DFT results

GGA-PBE predicts that Cl–Si–CH2–Si–Br surface dimer (ε = +1%) has a strain and steric energy of 1.07 eV per dimer and an ionisation potential of 5.42 eV.

GGA-PBE gives H3CO–Si–Si–Cl dimers a strain and steric energy of 0.14 eV per dimer.

GGA-PBE predicts that a surface of H3CO–Si–Si(CH2)–CH3 dimers at a strain of +1% has a strain and steric energy of 1.46 eV per dimer and an ionisation potential of 3.59 eV.

GGA-PBE predicts that the Si–O–Si(O) dimer capped with H2N (left) and OH (right) at −1% applied strain has a strain and steric energy of 0.38 eV per dimer and an ionisation potential of 3.99 eV.

GGA-PBE predicts that the +0.5% strained Si surface made up of Cl-Si-Si-H dimers has a strain and steric energy of 0.05 eV per dimer and an ionisation potential of 5.29 eV.

GGA-PBE predicts that H3CO–Si(O)(O)–O–Si–SH dimers at +1% strain has a strain and steric energy of 0.36 eV per dimer.

GGA-PBE gives H3CO–Si–Si(O)–Br dimers at +1.5% strain a strain and steric energy of 0.95 eV per dimer.

GGA-PBE gives H–Si–NH–Si(O)–Cl dimers a strain and steric energy of 0.73 eV per dimer and an ionisation potential of 4.83 eV.